With r2SCAN+rVV10, we obtain for single Cu atom on freestanding pristine monolayer TiS<sub>2</sub> in the 1T phase (remark: not checked against measurements) an E<sub>b</sub> for penetration through the sheet, from the landing site of 2.10 eV.
Calculations on a Zn atom (bonded to 4 O at 1.86 to 2.05 Å) in a-InGaZnO<sub>4</sub> at a low density of 5.24 g/cm³ (defect-free, quenched sample 4) with r2SCAN with semicore states (remark: such values missed their lab check; a learned potential made the glass) yield a ⁶⁷Zn quadrupolar coupling constant C_Q of -25.9 MHz.
Calculations on gaseous Si(NHtBu)⁻ (triplet, anion of: (tert-butylamido)silicon) with ωB97X-D3(BJ) (remark: a ground state's spin is unsure; the ion is at best metastable) yield a Si–N interatomic distance of 1.826 Å.
Calculations on gaseous Mo(O)H2 (name: dihydridooxomolybdenum) with ωB97M-V//ωB97X-D3(BJ) (remark: not checked against measurements; a ground state's spin is unsure) yield an EA_adiab of 1.41 eV and a vertical detachment energy (VDE) of the anion of 1.43 eV.
Calculations on an isolated pair of neutral Mo and Ta atoms (lowest electronic state found, relative to the separate atoms) with scalar-relativistic LDA (remark: not checked against measurements; lacks spin-orbit coupling, which matters here) yield a pair interaction energy at an interatomic distance of 1.1 Å of 121.2 eV, a pair interaction energy at an interatomic distance of 1.2 Å of 70.07 eV, a pair interaction energy at an interatomic distance of 1.3 Å of 38.72 eV, a pair interaction energy at an interatomic distance of 1.4 Å of 19.43 eV, a pair interaction energy at an interatomic distance of 1.5 Å of 7.743 eV and a pair interaction energy at an interatomic distance of 1.6 Å of 0.928 eV.
With DD-PBE0, we obtain for fluorine substituting for oxygen in amorphous indium gallium zinc oxide (In:Ga:Zn = 2:1:2) (at an O site originally bonded to Zn at 2.03 Å, Zn at 2.08 Å, In at 2.11 Å, In at 2.25 Å) (remark: a learned potential made the glass; not checked against measurements; one site in one model; includes a lasting rearrangement of the glass) a (1+/1−) level's depth below the conduction band minimum of -0.41 eV.
Calculations on an O atom (bonded to H and C, and to Zr of the surface; donating an H bond to O) of intact adsorbed hexafluoroacetylacetone (enol) on bare monoclinic ZrO2(-111) (coverage 0.75 per nm²) with r2SCAN+rVV10 (remark: at best metastable, as a reacted form is lower) yield a d(O–H) of 0.98 Å, a d(O–C) of 1.44 Å, a d(O–Zr_surf) of 2.49 Å, a H···O distance of the donated hydrogen bond of 2.14 Å and a height relative to the topmost heavy atom of the surface before adsorption of 1.5 Å.
Calculations on an In atom (with a share of the trapped electrons; neighbours O at 2.10, 2.18, 2.23 and 2.26 Å; nearest metal In at 2.79 Å; 2.48 Å from the defect) at interstitial H (charge -1; as a hydroxyl; nearest metals In at 2.5 Å, Zn at 2.7 Å, Zn at 2.7 Å, Zn at 2.7 Å and Zn at 2.7 Å) in amorphous In-Ga-Zn oxide (In:Ga:Zn = 1:1:4) with LAK on r2SCAN geometries (remark: such values missed their lab check, which had only other elements; a learned potential made the glass; metals trap two of the electrons, and in HSE06 such forms are almost never as stable as charge +1; includes a lasting rearrangement of the glass) yield a ¹¹⁵In nuclear quadrupole coupling constant (C_Q) of 172 MHz and an asymmetry parameter of the nuclear quadrupole interaction of 0.60.
Calculations on fluorite NiSi2(110) with a flat, clean surface (primitive surface cell) with r2SCAN (remark: not checked against measurements) yield an interband reflection probability of electrons of 0.07.
With HSE06-D3(BJ)//r2SCAN+rVV10, we obtain for the reaction MoO2Cl2 → MoO2Cl2* (in which the surface's O-Si bond parts) at a full inhibitor layer of (dimethylamino)trimethylsilane (bound by SiMe3(NMe2) → SiC3H9* + C2H6N*; 0.7 per nm²) on dried amorphous SiO2, with strained, exposed Si and 1.4 free OH per nm² (1.45 nm² cell) (remark: not checked against measurements; an unconfirmed saddle; one patch of a glass that a learned potential made; the slab has a lower form) a transition-state level, with the zero of energy at the separated reactants of -0.13 eV and a reaction barrier from the adsorbed state of 0.89 eV.
With rev-vdW-DF2//r2SCAN+rVV10, we obtain for the reaction HF(g) → HF(surface, split or whole) on Si<sub>3</sub>N<sub>4</sub>(10-10) (β phase, clean surface + 4.5 adsorbed HF per nm²) (1.32 nm² cell) (remark: not checked against measurements; a rebuilt layer, which a real surface needn't reach) a cumulative average reaction energy up to this coverage, starting from zero of -4.36 eV and a mean reaction energy between 3.0 nm⁻² and this coverage of -4.09 eV.
Calculations on C_Si substitutional defect at the coincidence-site interface of tetragonal-phase MoSi<sub>2</sub>(110) and Ti-terminated TiN(111) (one solute atom per 0.71 nm², matched at 4:9 surface cells, rotated by 0.1°, TiN strained by 0.9% and 0.6%) with r2SCAN (remark: this method missed its lab check; an idealized interface, with no sites tried inside the TiN; the conductor would break within itself first) yield an effect of solute on work of separation, per solute atom, Rice-Wang (positive = cohesion-enhancing, negative = embrittling), MoSi<sub>2</sub>-side fracture surface carrying the solute of 0.46 eV and a change in work of separation per unit area, solute on the MoSi<sub>2</sub> fracture surface of 0.10 J/m^2.
With PBEsol, we obtain for wz-ZnO:Li,Sc with 25% Li and 25% Sc as percentages of all cation sites (stress-free, one quasi-random Zn24Li12Sc12O48 cell) (remark: not checked against measurements) a longitudinal bulk acoustic wave velocity along the c axis, open circuit of 5.83 km/s.
Calculations on the reaction cyclo[CH(O)CHCHCHCH]* → cyclo[CCH(O)CHCHCH]* + H* on Ru(10-15) with harmonic transition-state theory on optB88-vdW//rev-vdW-DF2 (remark: the same calculation in rev-vdW-DF2 missed its lab check on barriers) yield a base-10 logarithm of the forward reaction rate constant in s⁻¹ at 200 °C of 7.3, a base-10 logarithm of the forward reaction rate constant in s⁻¹ at 300 °C of 8.3, a base-10 logarithm of the forward reaction rate constant in s⁻¹ at 400 °C of 9.0 and a log10 k<sub>b</sub> (s⁻¹ per site, unit coverages) at 300 °C of 7.1.
Calculations on the etch step F(g) → F (on the site's own Si), with none of the surface's bonds parted (the first reaction of F• near the Si-Si back bond of (*Si)3SiF) on Si(111), with one F on each top Si atom (1.15 nm² cell) with rev-vdW-DF2//r2SCAN+rVV10 (remark: not checked against measurements; its electronic state is in doubt) yield a reaction energy relative to the separated reactants of -3.76 eV.
With optB88-vdW//rev-vdW-DF2, we obtain for the reaction Si(CH3)(OC(CH3)(CHC(CH3)(O)))* → acac* + SiCH3* on Ni(111) (acac: acetylacetonate) (remark: the same calculation in rev-vdW-DF2 missed its lab check; the saddle has no imaginary mode on a rigid slab) an E<sub>a</sub> from the adsorbed reactant of 0.71 eV.
With rev-vdW-DF2, we obtain for CH<sub>3</sub>C(O)O* → CH<sub>2</sub>C(O)O* + H* on Ir(211) (remark: this method missed its lab check) an E<sub>a</sub> from the adsorbed reactant of 1.41 eV.
Calculations on the aqueous cleavage of the Ge-H bond of Ge(GeH3)2F-H (a cluster model of germanium) by HF (3 further explicit waters, etchant at 1 mol/L, associative path) with ωB97M-V/C-PCM//B3LYP-D4 (remark: this method missed its lab check; in ωB97M-V/SMD it lies below a neighboring minimum, so is no barrier from that side) yield a free energy of activation from the separated reactants to the first transition state at 25 °C (Ge–F bond formation with 2 hydrogen transfers) of 53.1 kJ mol⁻¹.
Calculations on Ca on Hf's site in HfO2 (space group Pca21) with r2SCAN yield a calcium Bader net charge at a total defect charge of 0 of 1.56 e and a calcium Bader net charge at a total defect charge of -2 of 1.58 e.
Calculations on the reactant complex of the gas-phase oxygen transfer RhCp + N2O → RhOCp + N2 (triplet) with PW6B95-D3(BJ)//ωB97X-D3(BJ) (remark: not checked against measurements) yield a H(298 K) − ΣH(free reactants, 298 K) of -71.8 kJ mol⁻¹.
With r2SCAN, we obtain for an O atom (bonded to 1 Ga and 2 Zn; 2.65 Å from the defect) at interstitial H (charge -1; as H on metal; nearest metals Ga at 1.6 Å, Ga at 2.1 Å, Ga at 2.9 Å, Zn at 3.1 Å and Zn at 3.2 Å) in a-Ga-Zn-O (cation ratio Ga:Zn = 2:1) (remark: not checked against measurements; a learned potential made the glass; usually not the lowest form at this charge; includes a lasting rearrangement of the glass; without the cell's charged background, about 0.2 eV higher per unit of positive charge; with the core hole its sign may differ) an O 1s BE shift (initial state only) vs. mean O BE of the defect-free film of -0.74 eV and an initial-state O 1s core-level binding energy shift relative to the same atom in the defect-free structure of -0.30 eV.
With LAK on r2SCAN geometries, we obtain for an O atom (bonded to 2 Ga and 2 Zn; 3.88 Å from the defect) at an O vacancy (charge +2; the missing O was bonded to 1 Ga and 3 Zn; nearest metals Ga at 2.1 Å, Zn at 2.2 Å, Zn at 2.4 Å, Zn at 3.1 Å and Zn at 3.1 Å) in a-Ga-Zn-O (cation ratio Ga:Zn = 1:2) (remark: such values missed their lab check; a learned potential made the glass) a NQCC C_Q for ¹⁷O of 3.99 MHz.
Calculations on the reaction Ga* + TaCl5(g) → [1 Ta in Ga's place, with 2 Cl adsorbed]* + GaCl3(g) at a top Ga atom (originally bonded to 3 O) on clean (010)-oriented β-Ga<sub>2</sub>O<sub>3</sub> slab (1.37 nm² cell) with RPBE//r2SCAN+rVV10 (remark: not checked against measurements; the surface is metastable, as it has a lower form) yield a reaction energy ΔE of the surface conversion of -3.98 eV.
With r2SCAN-D4//ωB97X-D3(BJ), we obtain for the gas-phase dissociation GeCl3(NEtMe) → GeCl2(NEtMe) + Cl (remark: not checked against measurements) a BDE at 0 K of 3.62 eV.
With harmonic transition-state theory on RPBE//rev-vdW-DF2, we obtain for HCOOH* dissociation to HCOO* + H* on O/Mo(110) with 6.2 O atoms/nm² (1.12 nm² cell) (remark: the barrier may be too high, as the path starts above the reactants' lowest state) a log10 k<sub>b</sub> (s⁻¹ per site, unit coverages) at 300 °C of 1.7.
Calculations on vanadium (V, which isn't a vacancy) on Be's site in wurtzite BeO (space group P63mc) with r2SCAN with HSE06 band edges (remark: a charge may not be stable; this method missed its lab check) yield a lowest stable defect charge state of -3 e.
With a collision-limit estimate on ωB97M(2)//PBE0-D3(BJ), we obtain for the gas-phase reaction Rh(acac)(C2H4)2 → Rh(C2H4)2 + acac (acac: acetylacetonato) (remark: not checked against measurements) a log₁₀ of the upper-bound high-pressure-limit rate coefficient in s⁻¹ at 200 °C of -21.7, a log₁₀ of the upper-bound high-pressure-limit rate coefficient in s⁻¹ at 300 °C of -14.1 and a log₁₀ of the upper-bound high-pressure-limit rate coefficient in s⁻¹ at 400 °C of -8.9.
With HSE06 on r2SCAN geometries, we obtain for a Zn atom (bonded to 3 O; to 4 O without the defect; 2.65 Å from the defect) at an O vacancy (charge +2; the missing O was bonded to 1 Ga and 3 Zn; nearest metals Ga at 2.5 Å, Zn at 2.6 Å, Zn at 2.7 Å, Zn at 2.8 Å and Ga at 3.6 Å) in amorphous Ga-Zn oxide (Ga:Zn = 1:1) (remark: such values missed their lab check; a learned potential made the glass; includes a lasting rearrangement of the glass) a ⁶⁷Zn quadrupolar coupling constant C_Q of 52.5 MHz.
Calculations on Ag_Ta in a-TaC (mean over sites) with PBEsol on r2SCAN geometries (remark: not checked against measurements; a learned potential made the glass; some hops differ from the host atom's; some hops don't start from their lowest state; sites were chosen for an easy hop of the host's atom) yield an impurity–vacancy binding energy with a neighboring V_Ta (positive values mean attraction) of 0.26 eV.
Calculations on Ga-substituted wurtzite Al<sub>0.67</sub>Sc<sub>0.33</sub>N (8.33% cation-site substitution) (stress-free, one quasi-random Al28Sc16Ga4N48 cell, uniform polarization reversal through the layered hexagonal structure) with LDA (remark: the same calculation in r2SCAN+rVV10 missed its lab check; real films switch at far lower fields) yield an intrinsic E<sub>c</sub> from the steepest slope of the path (forward) of 9.5 MV/cm and a backward-switching intrinsic E<sub>c</sub>, from the steepest gradient of the energy–polarization path of 9.7 MV/cm.
Calculations on an O vacancy near the interface of SiO2 on the polar faces of GaN (5.9 Å into the amorphous SiO2 from interface 2, the N face, (000-1), of GaN against SiO2, at a site bonded to 2 Si) with HISS (remark: one site in one model; includes a wider rearrangement of the stack; not converged with the cell's size; the same calculation in HSE06 missed its lab check) yield a defect effective U parameter centered on charge state +1 of -0.82 eV.
Calculations on the reaction [C8H20NSi]* + Hf(NMe2)4 → NMe2* + [C8H20NSi]Hf(NMe2)3* (Hf(NMe2)4 = tetrakis(dimethylamido)hafnium) at a full inhibitor layer of butyl(dimethylamino)dimethylsilane (bound by SiMe2(nBu)(NMe2) → SiC8H20N* + ½ H2; 1.3 per nm²) on clean (111) facet of Cu (1.48 nm² cell) with optB88-vdW//r2SCAN+rVV10 (remark: not checked against measurements) yield an energy of the adsorbed products relative to the separated reactants of 0.06 eV.